First-principles data

HSE06 gives the Sc–Cl complex (Sc_Si–Cl_C) in 4H-carborundum (4H polytype, charge +1, spin 1/2, on the quasi-cubic site of C and the quasi-cubic site of Si, about Cs symmetry, nucleus: C with 4 Si at 1.87 to 1.89 Å, 3.1 Å from the atom with the most spin) a ¹³C hyperfine A-tensor eigenvalue closest to zero of 27.9 MHz, an intermediate-magnitude principal value of the ¹³C hyperfine tensor of 28.3 MHz, a ¹³C hyperfine principal value A_zz (largest in magnitude) of 32.6 MHz and a core-polarization contribution to the ¹³C isotropic hyperfine coupling constant of -0.22 MHz.